DFT results

4H SiC(10$\bar{1}$0)/AlGaN$_2$(010) [wurtzite (10-10)]
functional: r2SCAN+rVV10
work of separation (WoS): 2.58 J/m2
shortest interatomic distance across the interface: 1.59 Å
interfacial dipole energy: 0.701 eV